HSE06//r2SCAN+rVV10 run on HCl/m-ZrO2(-111) at a coverage of 5.3 HCl per nm², starting from the clean surface, 1.33 nm² cell (remark: a rebuilt layer, which a real surface needn't reach) finished: vacuum potential energy step change from the unmodified surface, relative to the deep-slab potential = 1.17 eV
transition-state theory on ωB97M-V//r2SCAN+rVV10 run on amorphous SiO2 with 4.1 OH/nm², reaction O-[C5H13O2Si]* + HfCp2Me2 → O-Hf(C5H5)2Me* + [C5H13O2Si]Me (HfCp2Me2 = bis(cyclopentadienyl)dimethylhafnium) at a full inhibitor layer of trimethoxy(propyl)silane (bound by Si(nPr)(OMe)3 + H* → SiC5H13O2* + CH4O; 2.8 per nm²), 1.45 nm² cell, gas at 10 Pa (remark: not checked against measurements; from a constrained structure, not a true saddle; one patch of a glass that a learned potential made; the final products' energy is unknown; the slab has a lower form; with estimated vibrations) finished: log10 of the net rate per site in s⁻¹ at 150 °C, for this reaction in the absence of competing ones = -30.6, log10 of the net rate per site in s⁻¹ at 250 °C, for this reaction in the absence of competing ones = -25.1, log10 of the net rate per site in s⁻¹ at 350 °C, for this reaction in the absence of competing ones = -21.4
transition-state theory on RPBE with PBEsol's prefactor run on single adsorbed Ru atom at a B step on Ru(0001) with a triangular microfacet and an ordered Mn in every third edge site (remark: the same calculation in r2SCAN+rVV10 missed its lab check on barriers; functionals disagree on its spin; the added element's arrangement is assumed) finished: hopping rate per path along the step edge, at its foot, at 25 °C = 7.2 s⁻¹, hopping rate per path along the step edge, at its foot, at 100 °C = 1300 s⁻¹, hopping rate per path along the step edge, at its foot, at 250 °C = 510000 s⁻¹, hopping rate per path along the step edge, at its foot, at 400 °C = 1.4e+07 s⁻¹
r2SCAN+rVV10//rev-vdW-DF2 run on reaction AlCpI* → Al(Cp)* + I* on Al/Rh-terminated RhAl(110) (remark: this method puts whole depositions too far uphill) finished: reaction energy for separately adsorbed reactants and products = -0.61 eV
ωB97M-V//r2SCAN+rVV10 run on β-Si3N4(0001) with 6.0 NH2 and 6.0 NH per nm², reaction N-H* + HfCp(NMe2)3 → N-Hf(C5H5)(NMe2)2* + HNMe2 (first ligand exchange), 1.50 nm² cell (remark: not checked against measurements) finished: adsorption energy of the reactant before it reacts (negative values mean binding) = -0.93 eV, energy of reaction between isolated reactants and isolated products = -0.53 eV, ΔE_rxn from the separated reactants to the separated products, at the most favourable site found = -0.63 eV, pre-desorption reaction energy, from separated reactants to adsorbed products = -0.17 eV
r2SCAN+rVV10//rev-vdW-DF2 run on H2O* dissociation to OH* + H* on Cl/Rh(111) with 7.0 Cl atoms/nm², 1.01 nm² cell (remark: the same calculation in rev-vdW-DF2 missed its lab check on clean surfaces' barriers; the slab's lower magnetic state isn't used) finished: barrier height from the adsorbed reactant to the transition state = 1.60 eV, Ea of the reverse step, with the products adsorbed apart as the reference = 0.60 eV, ETS − E(gas-phase reactant) = 0.85 eV, coverage-induced shift of the transition-state energy from its clean-surface value, both relative to the gas phase = 0.53 eV
ωB97X-D3(BJ) run on gaseous RuBr2(CO)2⁺, doublet, cation of: dibromodicarbonylruthenium (remark: a ground state's spin is unsure) finished: distance between the central Ru atom and a coordinating Br atom = 2.334 Å, distance between the central Ru atom and a coordinating C atom = 1.868 Å, Br-Ru-Br bond angle = 162 °, ∠Br–Ru–C = 96 °, C-Ru-C bond angle = 87 °
r2SCAN-D4//PBE0-D3(BJ) run on gas-phase reaction Nb(OiPr)5 → Nb(OH)(OiPr)4 + propene (remark: not checked against measurements) finished: enthalpy of reaction at 298 K = 68.8 kJ/mol